DFT results

When a Ga atom (bonded to 5 O; 3.88 Å from the defect) at an O vacancy holding one H (charge +1; as H on metal; the missing O was bonded to 2 Ga and 1 Zn; nearest metals Ga at 1.7 Å, Zn at 1.8 Å, Ga at 3.0 Å, Zn at 3.3 Å and Ga at 3.5 Å) in non-crystalline Ga-Zn oxide of metal composition Ga:Zn = 2:1 is calculated with HSE06 on r2SCAN geometries (remark: such values missed their lab check; a learned potential made the glass), the quadrupole coupling C_Q of ⁷¹Ga is -8.7 MHz. When a free-standing (001) slab of tetragonal (P42/nmc) Hf0.5Zr0.5O2 with 5 cation layers (Miller indices referred to a 3.6 × 3.6 × 5.2 Å cell, alternating Hf and Zr planes, clean surface) is calculated with r2SCAN on r2SCAN+rVV10 geometries (remark: not checked against measurements; it may have no barrier to the lower form; only metastable), the surface energy (mean of both faces) is 1.42 J/m2, the energy relative to the bulk monoclinic (P21/c) phase is 567.9 meV per cation and the magnitude of the difference between its faces' vacuum levels is 0.01 eV. We ran r2SCAN on HSE06 geometries on the Ir_i defect in wurtzite gallium nitride (charge +2, spin 1/2, about Cs symmetry, nucleus: N with 1 Ir at 1.74 Å and 2 Ga at 1.90 to 2.12 Å, 1.74 Å from the atom with the most spin) (remark: this charge is never the stable one; the sign means little, as η is near 1) and found that its quadrupole coupling eQVzz/h of ¹⁴N is -2.48 MHz. We ran PBEsol on a substrate-free layer, 2.94 nm thick, parallel to the (100) plane of cubic Ni (nickel) [Fm-3m] (17-layer slab at 300 K, current in the [011] direction, from site projections within atomic spheres) and found that its share of the ballistic conductance (layer 7 from the top) is 5.9 %, its share of the ballistic conductance (layer 8 from the top) is 6.0 % and its share of the ballistic conductance (layer 9 from the top) is 6.0 %. We ran HSE06-D3(BJ)//r2SCAN+rVV10 on the etch step (*F)(*NH)AlF2 → the surface without it + AlF3(g) (AlF3 leaving; once the site has reacted with 3 HF) on uncovered AlN (10-10) crystal face (computational cell spanning 0.93 nm² in the surface plane) (remark: the initial surface has a lower form) and found that its calculated gap of the thin slab with its surface states (before the step) is 3.74 eV, its highest occupied level of the slab (before the step, relative to vacuum) is -7.12 eV and its lowest unoccupied level of the slab (before the step, relative to vacuum) is -3.38 eV. When the ligand transfer O* + CF4 → O-CF3* + F*, which hands F to a top Hf atom (originally bonded to 5 O) on bare amorphous HfO2 (1.19 nm² cell) is calculated with r2SCAN+rVV10 (remark: not checked against measurements; a lower path may exist; one patch of a glass that a learned potential made), the activation barrier (from the adsorbed state) is 1.66 eV, the transition-state energy (relative to the separated reactants) is 1.16 eV, the reverse barrier is 3.34 eV and the overall barrier (largest rise from any state to a later one) is 1.66 eV. When HCHO(a) → HCO(a) + H(a) on the Ru(0001) surface with a preadsorbed chlorine density of 5.9 atoms/nm² (1.02 nm² of surface per periodic cell) is calculated with harmonic transition-state theory on optB88-vdW//rev-vdW-DF2 (remark: the same calculation in rev-vdW-DF2 missed its lab check on clean surfaces' barriers), the log10 of the forward rate constant in s⁻¹ (200 °C) is 12.1, the log10 of the forward rate constant in s⁻¹ (300 °C) is 12.3, the log10 of the forward rate constant in s⁻¹ (400 °C) is 12.5 and the log10 of the backward rate constant in s⁻¹ (300 °C, per site at unit coverages) is 7.3. When a nitrogen dangling bond with three Ga neighbours plus an added F atom, near the interface of an Al2O3 on Al0.25Ga0.75N(0001) stack (N-face Al0.25Ga0.75N(000-1)/Al2O3, interface no. 2, 1.2 Å on the Al0.25Ga0.75N side) is calculated with HSE06 (remark: one site in one model), the net spin moment (charge state 0) is 0.00 μB, the length of the F atom's shortest bond, to N (charge state 0) is 1.442 Å and the intrinsic atomic orbital (IAO) charge of the F atom (charge state 0) is -0.21 e. When the first transition state for cleavage of the Al–As bond in the AlAs cluster model AlCl2(H2O)-AsH2 by OH⁻ in aqueous solution (3 further explicit waters, etchant at 1 mol/L, hydrolysis; at this point: Al-As breaks) is calculated with ωB97M-V/SMD//B3LYP-D4, the Al-As Wiberg bond order (bond to the leaving group) is 0.24, the intrinsic atomic orbital charge on the central Al is 1.15 e and the intrinsic atomic orbital charge on the leaving As is -0.66 e. When a regular Si-Si bond with added H and OH near the interface of SiO2 on Si(001) (model 3) (located in Si, interface 1 at a distance of 1.6 Å) is calculated with HSE06 (remark: one site in one model; its rebonding leaves an atom further out short of a bond; its depth differs with its charge), the net spin moment (charge state +1) is 1 μB and the largest Hirshfeld spin of one atom, on Si (charge state +1) is 0.54 μB. When mode I cleavage on (111) in cubic SrF2 (strontium fluoride) [Fm-3m] (cubic fluorite phase, cleavage between two adjacent F planes spaced 1.67 Å apart) is calculated with r2SCAN, the traction (at a rigid opening of 1.05 Å) is 4.10 GPa, the traction (at a rigid opening of 1.4 Å) is 2.43 GPa, the traction (at a rigid opening of 1.9 Å) is 1.11 GPa, the traction (at a rigid opening of 2.6 Å) is 0.35 GPa and the traction (at a rigid opening of 3.6 Å) is 0.01 GPa. When interstitial zinc near the interface between amorphous Al2O3 and the underlying amorphous InGaZn4O7 (1.9 Å into the amorphous InGaZn4O7 from interface 1, bonded to 4 O at charge +2) is calculated with TASK (remark: one site in one model; shallow levels aren't counted; includes a wider rearrangement of the stack; the defect moves or rebonds away from this site), the stable charge across the gap of amorphous InGaZn4O7 is 2 e. We ran optB88-vdW//rev-vdW-DF2 on H atom adsorbed on Rh(111) at a F precoverage of 9.9 nm⁻² (1.01 nm² of surface per periodic cell) (remark: the same calculation in rev-vdW-DF2 missed its lab check on clean surfaces) and found that its formation energy (against H2(g)) is -0.27 eV and its change in adsorption energy from the clean surface (positive if weaker) is 0.19 eV. When W adatom on graphene, biaxial tensile strain ε = 3%, single-adatom limit is calculated with PBEsol (remark: the same calculation in r2SCAN+rVV10 missed its lab check on barriers; assumes that the spin changes freely along the path; functionals disagree on its spin), the hopping diffusion barrier in the easiest direction is 0.515 eV. We ran r2SCAN+rVV10 on the reaction Ga-O + H2 → Ga-H + H-O of one molecule with one Ga-O bond in Ga2O3 glass (attack on Ga bonded to 5 O, cleaving one typical 1.92 Å bond to O that links 3 Ga, at 113° and 115° to that bond) (remark: this method missed its lab check on reaction energies; a learned potential made the glass; other bonds change too; the search is unsure in glasses with a metal; reducing the cations instead may be far more favourable) and found that its free energy of reaction (each gas at 1 bar, 25 °C) is 1.54 eV, its free energy of reaction (each gas at 1 bar, 400 °C) is 2.02 eV and its free energy of reaction (each gas at 1 bar, 900 °C) is 2.66 eV. We ran LDA on r2SCAN+rVV10 geometries on a shorted capacitor of polar (Pca21) ZrO2 (001) between W(110) electrodes (8 cation planes thick, bcc W strained to fit the film, abrupt single-domain model, polarization counted from cubic fluorite, with 1 O removed for each outermost cation at its top interface, polarized away from the top interface) (remark: not checked against measurements) and found that its out-of-plane electric field in the film (negative if it opposes the polarization) is 3.3 MV/cm. When an O atom (bonded to 3 In; 2.69 Å from the defect) at interstitial H (charge -1; as H on metal; nearest metals Zn at 1.9 Å, In at 1.9 Å, In at 2.1 Å, In at 3.1 Å and In at 3.2 Å) in amorphous 3:1:1 indium-gallium-zinc oxide is calculated with r2SCAN (remark: such values missed their lab check; a learned potential made the glass; usually not the lowest form at this charge; includes a lasting rearrangement of the glass), the quadrupole coupling C_Q of ¹⁷O is 3.90 MHz and the field-gradient asymmetry η is 0.54. When the gas-phase oxidative addition MoHCp(CO)2 + H2O → MoH2Cp(OH)(CO)2 is calculated with r2SCAN-D4//ωB97X-D3(BJ) (remark: the same calculation in ωB97M-V missed its lab check on activation energies), the activation enthalpy at 298 K (from separated reactants, singlet path) is 8.8 kJ/mol. We ran PBE0-D3(BJ)//ωB97X-D3(BJ) on the gas-phase channel e⁻ + ScCl3·C5H5N → ScCl2·C5H5N⁺ + Cl + 2 e⁻ (py: pyridine) (remark: not checked against measurements) and found that its thermochemical threshold energy at 0 K is 10.93 eV. We ran rev-vdW-DF2 on the band of the wag of SiH2 bonded to Ge and Si (one mode per cell) at the reacting site before the step SiH2* → SiH* + H* (bridging neighbouring atoms of two dimers in one row (Si and Ge)) on otherwise adsorbate-free Si(001)(2×1) (cell covering 2.4 square nanometres) (remark: not checked against measurements) and found that its infrared intensity (per cell, field normal to the surface) is 0.3 km/mol. We ran r2SCAN on near-interface N_O in an a-SiO2/a-InGaZnO4 stack (6.5 Å into the amorphous InGaZnO4 from interface 1, at a site bonded to 1 Ga + 1 In + 1 Zn, Fermi level at the VBM of amorphous InGaZnO4, against N2 molecules and O2 molecules) (remark: one site in one model; includes a wider rearrangement of the stack; a lower state of another sort isn't counted; not converged with the cell's size; an unsure charge correction; not checked against measurements) and found that its formation energy (charge +5) is -1.68 eV. When a short-circuited Mo(110)/Hf0.5Zr0.5O2(001)/Mo(110) capacitor with a polar Pca2_1 film (8 cation planes thick, ordered alloy, bcc Mo strained to fit the film, single domain, polarization counted from cubic fluorite, with Sn in place of all the outermost cations at its top interface, polarized toward the top interface) is calculated with PBEsol on r2SCAN+rVV10 geometries (remark: not checked against measurements; an interface reacted), the out-of-plane electric field in the film (negative if it opposes the polarization) is 1.0 MV/cm. When Ir on Al's site in alpha-Al2O3 [R-3c] (charge +1, spin 1/2, about C3 symmetry, nucleus: Al with 6 O at 1.84 to 1.99 Å, 3.57 Å from the atom with the most spin, mean of 3 alike) is calculated with HSE06 (remark: the isotropic part lacks core polarization), the isotropic ²⁷Al hyperfine coupling a is 1.44 MHz and the axial ²⁷Al hyperfine coupling b (A∥ = a + 2b) is 0.70 MHz. We ran ωB97M-V/SMD//B3LYP-D4 on the first transition state in the aqueous cleavage of the Si-N bond of Si(NH2)2-NH in the ring Si(NH2)2NH(SiH2NH)3 (a cluster model of silicon nitride) by acid hydrolysis with H3O⁺ (3 further explicit waters, etchant at 1 mol/L, associative path; at this point: Si-O forms) and found that its Si-N Wiberg bond order (bond to the leaving group) is 0.80, its intrinsic atomic orbital charge on the central Si is 1.73 e, its intrinsic atomic orbital charge on the leaving N is -1.18 e and its Si-O Wiberg bond order (forming bond) is 0.21. When the Sc_Si defect in quartz (silica) [P3_221] (dopant-favourable growth limit, (Δμ_Sc, Δμ_Si) = (-8.22, -6.86) eV with respect to the elements) is calculated with r2SCAN with HSE06 band edges (remark: not converged with the cell's size; not checked against measurements), the formation energy with Fermi level at valence band top (charge +1) is 2.99 eV. We ran rev-vdW-DF2 on r2SCAN+rVV10 geometries on one Ne atom in LaAlO3 glass (remark: not checked against measurements; a learned potential made the glass; in some cells the top is approximate, as no saddle converged) and found that its barrier to permeation (highest point of the easiest path through the glass, relative to the free gas, median over 5 cells) is 1.94 eV. We ran r2SCAN+rVV10 with HSE06 band edges on Pd on Bi's site in rhombohedral Bi2Te3 [R-3m] (remark: a further charge may be stable; this method missed its lab check) and found that its highest stable charge is 1 e. We ran B3LYP-D4/C-PCM with no outer waters on [Rh(NH3)6]³⁺ in aqueous solution (octahedral, spin multiplicity 1) and found that its highest harmonic wavenumber is 3543 cm-1. When an Ir atom (bonded to 5 C, and to 3 Ir of the surface) of intact adsorbed (1,3-cyclohexadiene)(methylcyclopentadienyl)iridium on adsorbate-free Ir(111) (0.98 nm⁻² coverage) is calculated with r2SCAN ΔSCF on r2SCAN+rVV10 geometries (remark: its lab check passed, but had no case like this; partly dissociated, with a bond stretched by over 18%; less sure for a transition metal in a compound), the core-level Ir 4f7/2 binding energy (from the Fermi level, calibrated to one measured line) is 60.88 eV, the core-level Ir 4f7/2 binding-energy shift (relative to the substrate's own line) is 0.07 eV, the initial-state part of the Ir 4f7/2 shift (relative to the substrate's own line) is -0.46 eV and the final-state (screening) part of the Ir 4f7/2 shift (relative to the substrate's own line) is 0.53 eV. We ran r2SCAN on La-doped cubic SrTiO3 (Pm-3m) with 12.5% of the Sr sites substituted (2.1×10²¹ cm⁻³) (periodic dopants in the neutral charge state, lattice vectors of the r2SCAN-relaxed undoped host) (remark: not checked against measurements; forms that distort the whole host were lower) and found that its change from spin-orbit coupling in the Fermi level's depth in the band (undoped host with as many electrons in rigid bands) is 0.010 eV. We ran HSE06 on the Ir_Si defect in zincblende Si0.5Ge0.5 (an ordered alloy, charge 0, spin 1/2, about C3v symmetry, nucleus: Si with 4 Ge at 2.40 Å, 6.9 Å from the atom with the most spin, mean of 3 alike) (remark: the isotropic part lacks core polarization) and found that its isotropic ²⁹Si hyperfine coupling a is -2.70 MHz and its axial ²⁹Si hyperfine coupling b (A∥ = a + 2b) is -0.45 MHz. When a Zn atom (bonded to 3 O at 1.85 to 2.00 Å) in amorphous Ga-Zn oxide (Ga:Zn = 1:2) (defect-free, quenched sample 4) is calculated with HSE06 on r2SCAN geometries (remark: such values missed their lab check; a learned potential made the glass), the quadrupole coupling C_Q of ⁶⁷Zn is 52.4 MHz.